Calculated properties

amorphous In95Si5 oxide by r2SCAN+rVV10 (remark: a learned potential made the glass) → mass density 6.649 g/cm^3, Young's modulus 111 GPa, average coordination number of the cations 5.55, average bond length 2.143 Å, formation energy E_f -1.85 eV per atom
La₀.₅₁Al₀.₃₃Hf₀.₁₆O₀.₆₈N₀.₆ glass by r2SCAN+rVV10 (remark: a learned potential made the glass) → mass density 6.063 g/cm^3, Young's modulus 95.4 GPa, average coordination number of the cations 5.31, average bond length 2.285 Å, formation energy E_f -2.56 eV per atom
HfO₂–Al₂O₃–ZrO₂–SiO₂ glass (42.1 mol% HfO₂, 17 mol% Al₂O₃, 26.9 mol% ZrO₂, 14 mol% SiO₂) by r2SCAN+rVV10 (remark: a learned potential made the glass) → mass density 6.016 g/cm^3, Young's modulus 133 GPa, average coordination number of the cations 5.62, average bond length 2.004 Å, formation energy E_f -3.47 eV per atom
Ge₅₀Te₁₉Se₃₁ glass (at.%) by r2SCAN+rVV10 (remark: a learned potential made the glass) → mass density 5.091 g/cm^3, Young's modulus 30.9 GPa, average coordination number 3.01, average bond length 2.585 Å, formation energy E_f -0.0464 eV per atom